Simulation summary

SiHI2 adsorbed on Ni/Si-terminated NiSi(111) precovered with 1.3 iPr-amd per nm², 1.54 nm² cell, iPr-amd: N,N'-diisopropylacetamidinate by rev-vdW-DF2 → shortest interfacial Si–Ni bond, adsorbate Si to surface Ni 2.22 Å, minimum Si(ads)-Si(surf) bond distance 2.83 Å, length of the longest I-Si bond within the adsorbed species 2.59 Å, d(Si–H) in the adsorbate 1.50 Å